{"compound": "a-In-Zn-O (cation ratio In:Zn = 2:1)", "system": "Zn atom (bonded to 4 O at 1.88 to 1.98 Å), quenched sample no. 8, free of defects", "method": "r²SCAN", "remark": "such values missed their lab check; a learned potential made the glass; the sign means little, as η is near 1", "quadrupole coupling C_Q of ⁶⁷Zn [MHz]": 15.7, "field-gradient asymmetry η": 0.92}
{"compound": "V_O defect in the interface region of a-HfO₂ on a-Al₂O₃", "system": "distance to interface 1 = 1.9 Å, in a-HfO₂, Hf coordination number 3", "method": "r²SCAN", "remark": "one site in one model; shallow levels aren't counted; the defect moves or rebonds away from this site; a lower structure may be missing", "stable charge with the Fermi level at the VBM of amorphous HfO2 [e]": 2, "stable charge with the Fermi level at the CBM of amorphous HfO2 [e]": -2}
{"compound": "a-In-Ga-O (cation ratio In:Ga = 3:1)", "system": "In atom (bonded to 5 O; 2.92 Å from the defect) at interstitial H (charge +1; as a hydroxyl; nearest metals Ga at 2.5 Å, In at 2.6 Å, In at 2.9 Å, In at 3.0 Å and In at 3.1 Å)", "method": "LAK on r2SCAN geometries", "remark": "such values missed their lab check, which had only other elements; a learned potential made the glass", "quadrupole coupling C_Q of ¹¹⁵In [MHz]": 133}
{"compound": "α-cristobalite SiO₂(101) surface with 4.9 single silanol groups per nm²", "system": "band of the antisymmetric deformation of CH3 bonded to C (2 modes per cell) at the reacting site after the step O-H* + Hf(MeCp)2Me(OMe) → O-Hf(MeCp)Me(OMe)* + MeCpH, 1.6 nm² per periodic cell", "method": "PBEsol", "remark": "not checked against measurements; the product may have lower forms; rough, from few k-points", "infrared intensity (per cell, summed over both in-plane directions) [km/mol]": 17}